First-principles data

Formula & Symmetry & Theory & Volume per atom [A^3/atom] \\
\hline
cubic Mg$_3$GaP & Pm$\bar{3}$m, no. 221 & RPBE & 24.0 \\